Calculated properties

formula, system, functional, remark, result
amorphous HfO2 with 6.7 OH/nm², "reaction O-H* + Ru(acac)3 → O-Ru(acac)2* + Hacac (Ru(acac)3 = tris(acetylacetonato)ruthenium), cell footprint 2.39 nm²", rev-vdW-DF2//r2SCAN+rVV10, r2SCAN+rVV10 missed its lab check on barriers; one patch of a glass that a learned potential made, activation barrier (from the adsorbed state) 1.30 eV; transition-state energy (relative to the separated reactants) 0.11 eV
bare TiN(100), "reaction Mo(CO)6 → Mo(CO)5* + CO* at a full inhibitor layer of thiophene (bound by thiophene → C4H3S* + ½ H2; 3.9 per nm²), 1.78 nm² cell", r2SCAN+rVV10, "not checked against measurements; from a constrained structure, not a true saddle; its electronic state is in doubt; the inhibitors move aside, over an unknown barrier", activation barrier (from the adsorbed state) 2.66 eV
"methylated amorphous SiO2 (a model of SiOCH), with 2.8 Si-CH3 and 1.4 OH per nm², carrying the product of O-H* + MoCp2H2 → O-MoH2(C5H5)* + CpH", "reaction MoH2(C5H5)* + H2 → MoH3* + CpH, cell footprint 1.45 nm²", optB88-vdW//r2SCAN+rVV10, not checked against measurements; a higher saddle may lie on the way; an unconfirmed saddle; one patch of a glass that a learned potential made; the slab may have a lower form, activation barrier (from the adsorbed state) 0.84 eV; transition-state energy (relative to the separated reactants) 0.60 eV
bare ruthenium(0001), "reaction MoO2(acac)2 → MoO(acac)2* + O* (MoO2(acac)2 = bis(acetylacetonato)dioxomolybdenum), cell footprint 1.57 nm²", r2SCAN+rVV10, this method missed its lab check on barriers; a bond of the adsorbed molecule is much longer than in the gas; an unconfirmed saddle, activation barrier (from the adsorbed state) 0.20 eV